First-principles data

* bare Ru(0001) slab, tris(acetylacetonato)iridium adsorbed, 1.57 nm² supercell: r²SCAN+rVV10 (remark: crowded by its periodic images; the adsorbed molecule has a nearly broken bond) shortest distance from the molecule's Ir to the surface's Ru 2.57 Å, shortest distance from the molecule's O to the surface's Ru 2.08 Å, shortest distance from the molecule's C to the surface's Ru 2.20 Å, elongation of the molecule's most stretched Ir-O bond on adsorption 108 %, net Bader charge of the adsorbed molecule -1.20 e